DFT results

With DFT (r2SCAN), we obtain for monoclinic Rb₂Sr₂UO₆ (space group #12) a calculated least direct gap with spin-orbit coupling of 2.26 eV.
With DFT (r2SCAN), we obtain for CaAlPaO5 (space group C2/c) a calculated least direct gap with spin-orbit coupling of 3.59 eV.
With r2SCAN+rVV10, we obtain for Ca3Bi2 (space group P-3m1) a calculated least direct gap with spin-orbit coupling of 0.87 eV.
Calculations on monoclinic Rb₂Tl₂PoO₆ (space group #12) with DFT (r2SCAN) yield a calculated least direct gap with spin-orbit coupling of 2.23 eV.
With DFT (r2SCAN), we obtain for CaSnGeO5 (space group C2/c) a calculated least direct gap with spin-orbit coupling of 3.44 eV.
With r2SCAN+rVV10, we obtain for antifluorite K₂PtCl₆ a calculated least direct gap with spin-orbit coupling of 1.82 eV.
With r2SCAN+rVV10, we obtain for triclinic C₄H₅IN₄O₂ (space group #2) a calculated least direct gap with spin-orbit coupling of 2.54 eV.
Calculations on cubic ordered CsSr₀.₅Ca₀.₅I₃ (space group #225) with r2SCAN+rVV10 yield a calculated least direct gap with spin-orbit coupling of 4.11 eV.
Calculations on Cs2NaYSb2 (space group Ibam) with r2SCAN+rVV10 yield a calculated least direct gap with spin-orbit coupling of 1.50 eV.
Calculations on hexagonal RaLuSi₄N₇ (space group #186) with DFT (r2SCAN) yield a calculated least direct gap with spin-orbit coupling of 3.71 eV.
Calculations on monoclinic K₃BiBr₆ (space group #14) with r2SCAN+rVV10 yield a calculated least direct gap with spin-orbit coupling of 2.97 eV.
With r2SCAN+rVV10, we obtain for LiHgGaCl4 (space group C2/m) a calculated least direct gap with spin-orbit coupling of 3.35 eV.
Calculations on monoclinic CsAu(NH₃) (space group #15) with DFT (r2SCAN) yield a calculated least direct gap with spin-orbit coupling of 1.13 eV.
Calculations on monoclinic LaZrTa₃O₁₁ (space group #5) with DFT (r2SCAN) yield a calculated least direct gap with spin-orbit coupling of 3.92 eV.
With DFT (r2SCAN), we obtain for rhombohedral Ba₂CePoO₆ (space group #148) a calculated least direct gap with spin-orbit coupling of 1.44 eV.
Calculations on monoclinic KAuH (space group #12) with DFT (r2SCAN) yield a calculated least direct gap with spin-orbit coupling of 1.35 eV.